With LDA, we obtain for Ag2SnSTe2 in P3m1 an electronic density of states near the Fermi level (within about 0.2 eV) of 0.579 states/eV per atom. Calculations on BaIrNiCu intermetallic in R3m (+1.6% biaxial strain in the (0001) plane, other dimensions held) with HSE06 yield an electronic density of states near the Fermi level (within about 0.2 eV) of 0.282 states/eV per atom, a Fermi-surface average of vF of 5.282 10⁵ m/s, an energy relative to the unstrained structure of 9.506 meV per atom and an avg. in-plane stress (+ = tension) of 4.402 GPa. With PBEsol, we obtain for YAu2Si2 in I4/mmm an electronic density of states near the Fermi level (within about 0.2 eV) of 0.236 states/eV per atom. With WC, we obtain for lithium barium titanium oxide (LiBa2TiO6) in Fm-3m (remark: doubtful: a missing or small moment may come from starting with too little spin, or none) an electronic density of states near the Fermi level (within about 0.2 eV) of 1.332 states/eV per atom and a max. atomic spin moment ms of 0.000 μ_B.